Formula & Symmetry & Method & Result \\
\hline
LiTl2AlF6 & Fm-3m & r²SCAN & lowest optical phonon at the zone centre (negative if imaginary) 64.61 cm⁻¹ \\
Sn4PbGeSi2 & Cm & r²SCAN & volume 29.9 Å³ per atom \\